[PBEsol] SrTiO3 perovskite, epitaxial (110) film at 0% misfit strain, R3c symmetry, a_pc ≤ b_pc, single-domain state at 0 K, strain held fixed (remark: the same calculation in r2SCAN+rVV10 missed its lab check; functionals disagree on how polar it is; seems to include a switch that may be irreversible; the cell is polar, so this may be a frozen ferroelectric's response; its symmetry isn't settled; omits the quantum motion that keeps real SrTiO3 non-polar): large-signal out-of-plane permittivity over ±1 MV/cm = 310, field-induced polarization perpendicular to the film at 1 MV/cm, for the stiffer field polarity = 10.13 μC cm⁻², dielectric energy storage density under 1 MV/cm perpendicular to the film for the stiffer field sign = 4.13 J/cm³
[r2SCAN+rVV10 with PBEsol's Born charges and ε∞] BaZrO3 perovskite, epitaxial (001) film at -1% misfit strain, I4/mcm symmetry, a_pc ≤ b_pc, single-domain state at 0 K, strain held fixed (remark: not checked against measurements): large-signal out-of-plane permittivity over ±1 MV/cm = 50.1, field-induced polarization perpendicular to the film at 1 MV/cm = 4.34 μC cm⁻², energy-storage density W at 1 MV/cm normal to the film = 2.15 J/cm³
[LDA] a (100) superlattice of rutile TiO2 and HfO2, 2 and 1 cation planes in turn, stress-free, space group Pnn2, the ideal rutile cell's axes, single domain at 0 K and fixed strain (remark: the same calculation in r2SCAN+rVV10 missed its lab check; the rutile cell can't hold a distortion that may lower it; the cell is polar, so this may be a frozen ferroelectric's response; undoped rutile TiO2 comes out much too soft): relative permittivity perpendicular to the layers, evaluated between ±1 MV/cm = 52.8, field-induced out-of-plane polarization at 1 MV/cm = 4.59 μC cm⁻², out-of-plane ESD at 1 MV/cm = 2.28 J/cm³
[LDA] (In, V) co-doped rutile TiO2 with 1 In and 1 V on Ti sites in 8 formula units, stress-free P1 phase, most stable arrangement tested, ideal rutile frame with a ≤ b, single-domain state at fixed strain and 0 K (remark: the same calculation in r2SCAN+rVV10 missed its lab check; the cell is polar, so this may be a frozen ferroelectric's response; undoped rutile TiO2 comes out much too soft): secant permittivity along c between ±1 MV/cm = 68.1, field-induced polarisation along c at 1 MV/cm, stiffer sense = 5.93 μC cm⁻², stored energy per unit volume at 1 MV/cm applied along c in the stiffer sense = 2.95 J/cm³, induced polarization at 1 MV/cm in the softer direction along the c axis = 5.95 μC cm⁻², capacitive energy density at a c-axis field of 1 MV/cm (dielectrically softer polarity) = 2.96 J/cm³
[r2SCAN+rVV10 with PBEsol's Born charges and ε∞] vacancy-containing SrTiO3 perovskite (1 Sr-site and 1 O-site vacancy in 8 formula units), minimum-energy arrangement among those tried, cell and ions relaxed to zero stress, Cm, pseudocubic directions a ≤ b ≤ c, single-domain state, fixed cell, 0 K (remark: this method missed its lab check; functionals disagree on whether it's polar; seems to include a switch that may be irreversible; the cell is polar, so this may be a frozen ferroelectric's response; omits the quantum motion that keeps real SrTiO3 non-polar): secant permittivity along c between ±1 MV/cm = 165, field-induced polarisation along c at 1 MV/cm, stiffer sense = 8.17 μC cm⁻², stored energy per unit volume at 1 MV/cm applied along c in the stiffer sense = 3.34 J/cm³, induced polarization at 1 MV/cm in the softer direction along the c axis = 20.90 μC cm⁻², capacitive energy density at a c-axis field of 1 MV/cm (dielectrically softer polarity) = 3.49 J/cm³
[LDA] rock-salt MgO with 3 Be for Mg in 16 formula units, one quasi-random cell, stress-free, space group P1, pseudocubic axes a ≤ b ≤ c, single domain at 0 K and fixed strain (remark: not checked against measurements; r2SCAN+rVV10 misses the rise in permittivity seen in real (Be,Mg)O films): secant permittivity along b between ±1 MV/cm = 10.4, induced dielectric polarization P_ind (E ∥ b, 1 MV/cm) = 0.83 μC cm⁻², energy stored per unit volume in a 1 MV/cm field parallel to b = 0.42 J/cm³
[LDA] gallium- and tantalum-doped TiO2 anatase (2 Ga and 2 Ta in place of titanium in 8 formula units), energetically most favorable arrangement found, stress-free cell (C2/m), referred to ideal anatase axes with a ≤ b, mechanically clamped single-domain response at 0 K (remark: the same calculation in r2SCAN+rVV10 missed its lab check): relative permittivity ε_r in the a direction from the D–E chord between ±1 MV/cm = 33.5, induced polarization along the a axis at E = 1 MV/cm = 2.88 μC cm⁻², energy storage density at 1 MV/cm along the a axis = 1.43 J/cm³
[r2SCAN+rVV10 with PBEsol's Born charges and ε∞] magnesium- and tantalum-doped TiO2 anatase (1 Mg and 2 Ta in place of titanium in 8 formula units), energetically preferred among the configurations studied, no residual stress, space group No. 8 (Cm), a ≤ b (ideal anatase host axes), monodomain at 0 K with strain held fixed (remark: this method missed its lab check; the cell is polar, so this may be a frozen ferroelectric's response): secant permittivity along b between ±1 MV/cm = 65.1, field-induced polarization at 1 MV/cm along the b axis, for the stiffer field polarity = 5.52 μC cm⁻², W_st (1 MV/cm, E ∥ b, stiffer sense) = 2.57 J/cm³, P(1 MV/cm) − P(0) along the softer sense of b = 5.83 μC cm⁻², charged energy density for a b-axis field of 1 MV/cm with the dielectrically softer polarity = 2.71 J/cm³
[LDA] perovskite SrTiO3 with 2 Na for Sr and 1 O vacancy in 4 formula units, lowest arrangement found, stress-free, space group Cm, pseudocubic axes a ≤ b ≤ c, single domain at 0 K and fixed strain (remark: the same calculation in r2SCAN+rVV10 missed its lab check; omits the quantum motion that keeps real SrTiO3 non-polar): relative permittivity ε_r in the a direction from the D–E chord between ±1 MV/cm = 38.5, induced polarization along the a axis at E = 1 MV/cm = 3.32 μC cm⁻², energy storage density at 1 MV/cm along the a axis = 1.64 J/cm³
[PBEsol] La/Na co-substituted Sr2TiO4 (Ruddlesden-Popper phase, 2 La and 2 Na replacing Sr in 4 f.u.), lowest arrangement found, stress-free, space group Cmm2, the ideal Ruddlesden-Popper cell's axes a ≤ b, single domain at 0 K and fixed strain (remark: the same calculation in r2SCAN+rVV10 missed its lab check): relative permittivity ε_r in the a direction from the D–E chord between ±1 MV/cm = 50.2, induced polarization along the a axis at E = 1 MV/cm = 4.36 μC cm⁻², energy storage density at 1 MV/cm along the a axis = 2.16 J/cm³
[PBEsol] anatase TiO2 with 5 Hf for Ti in 8 formula units, one quasi-random cell, stress-free, space group P2, the ideal anatase cell's axes a ≤ b, single domain at 0 K and fixed strain (remark: the same calculation in r2SCAN+rVV10 missed its lab check): secant permittivity along b between ±1 MV/cm = 24.1, field-induced polarization at 1 MV/cm along the b axis, for the stiffer field polarity = 2.04 μC cm⁻², W_st (1 MV/cm, E ∥ b, stiffer sense) = 1.02 J/cm³, P(1 MV/cm) − P(0) along the softer sense of b = 2.05 μC cm⁻², charged energy density for a b-axis field of 1 MV/cm with the dielectrically softer polarity = 1.02 J/cm³
[LDA] perovskite SrTiO3 with 1 La for Sr and 1 Al for Ti in 4 formula units, lowest arrangement found, (110) film at -2% biaxial strain, space group Pm, pseudocubic axes a ≤ b, single domain at 0 K and fixed strain (remark: the same calculation in r2SCAN+rVV10 missed its lab check; for one orientation of the dopants; the cell is polar, so this may be a frozen ferroelectric's response; omits the quantum motion that keeps real SrTiO3 non-polar): large-signal out-of-plane permittivity over ±1 MV/cm = 59.7, field-induced polarization perpendicular to the film at 1 MV/cm, for the stiffer field polarity = 5.19 μC cm⁻², dielectric energy storage density under 1 MV/cm perpendicular to the film for the stiffer field sign = 2.54 J/cm³
[r2SCAN+rVV10 with PBEsol's Born charges and ε∞] (111) SrTiO3/CaTiO3 perovskite SL, 1 and 1 cation planes in turn, stress-free, space group Pmn21, pseudocubic axes a ≤ b ≤ c, single domain at 0 K and fixed strain (remark: this method missed its lab check; the cell is polar, so this may be a frozen ferroelectric's response; omits the quantum motion that keeps real SrTiO3 non-polar): relative permittivity perpendicular to the layers, evaluated between ±1 MV/cm = 222, polarization induced by 1 MV/cm (normal to the layers, in the stiffer sense) = 12.29 μC/cm², energy density stored at 1 MV/cm (normal to the layers, in the stiffer sense) = 4.84 J/cm³, polarization induced by 1 MV/cm (normal to the layers, in the softer sense) = 26.83 μC/cm², energy density stored at 1 MV/cm (normal to the layers, in the softer sense) = 14.17 J/cm³
[PBEsol] SrTiO3 (perovskite, 4 f.u.) with Sc-for-Ti substitution (×1) and interstitial H (×1), most stable configuration found, fully relaxed, P1 symmetry, pseudocubic a ≤ b ≤ c, clamped single-domain values at 0 K (remark: the same calculation in r2SCAN+rVV10 missed its lab check; the cell is polar, so this may be a frozen ferroelectric's response; omits the quantum motion that keeps real SrTiO3 non-polar): secant permittivity along b between ±1 MV/cm = 117, field-induced polarization at 1 MV/cm along the b axis, for the stiffer field polarity = 9.33 μC cm⁻², W_st (1 MV/cm, E ∥ b, stiffer sense) = 3.33 J/cm³, P(1 MV/cm) − P(0) along the softer sense of b = 11.29 μC cm⁻², charged energy density for a b-axis field of 1 MV/cm with the dielectrically softer polarity = 3.72 J/cm³
[LDA] perovskite BaTiO3 with 2 Ti replaced by Sn in a supercell of 8 formula units, one quasi-random cell, stress-free, space group Cm, pseudocubic axes a ≤ b ≤ c, single domain at 0 K and fixed strain (remark: the same calculation in r2SCAN+rVV10 missed its lab check; seems to include a switch that may be irreversible; the cell is polar, so this may be a frozen ferroelectric's response): secant permittivity along b between ±1 MV/cm = 148, field-induced polarization at 1 MV/cm along the b axis, for the stiffer field polarity = 4.01 μC cm⁻², W_st (1 MV/cm, E ∥ b, stiffer sense) = 1.85 J/cm³, P(1 MV/cm) − P(0) along the softer sense of b = 22.08 μC cm⁻², charged energy density for a b-axis field of 1 MV/cm with the dielectrically softer polarity = 2.44 J/cm³
[LDA] perovskite SrTiO3 with 1 Ti replaced by Hf in a supercell of 4 formula units, (110) film coherently strained to SrRuO3, space group P1, pseudocubic axes a ≤ b, single domain, 0 K, constant strain (remark: the same calculation in r2SCAN+rVV10 missed its lab check; for one orientation of the dopants; seems to include a switch that may be irreversible; the cell is polar, so this may be a frozen ferroelectric's response; omits the quantum motion that keeps real SrTiO3 non-polar): large-signal out-of-plane permittivity over ±1 MV/cm = 191, field-induced polarization perpendicular to the film at 1 MV/cm, for the stiffer field polarity = 16.14 μC cm⁻², dielectric energy storage density under 1 MV/cm perpendicular to the film for the stiffer field sign = 3.96 J/cm³